Computed values

hydroxylated α-quartz SiO2(10-10) with 7.6 vicinal silanol groups per nm², C atom (in C2H8N, which has no bond to the surface; bonded to 3 H and N; one of 2 alike) of reacted HNMe2 (turned into C2H8N (with H from the slab, with no bond to the surface)), at a coverage of 0.76/nm² | r2SCAN ΔSCF on r2SCAN+rVV10 geometries (remark: not checked against measurements; other products may be lower) | C 1s core-level shift (CLS) vs. C bonded to 3 H and N in gas-phase HNMe2: 1.20 eV | initial-state part of the C 1s shift (relative to C bonded to 3 H and N in gaseous HNMe2): 1.96 eV | final-state (screening) part of the C 1s shift (relative to C bonded to 3 H and N in gaseous HNMe2): -0.76 eV
amorphous Al2O3 with a surface OH density of 7.2 nm⁻², C atom (bonded to 2 H and 2 C; C-C 1.52 to 1.53 Å) of intact adsorbed BuPO3H2, at a coverage of 0.45/nm² | HSE06 ΔSCF on r2SCAN+rVV10 geometries (remark: not checked against measurements; one small patch, and a learned potential made the glass; the surface is metastable, as it has a lower form) | core-level C 1s binding-energy shift (relative to C bonded to 2 H and 2 C in gaseous BuPO3H2, 1.52 and 1.52 Å from its heavy neighbours): -0.68 eV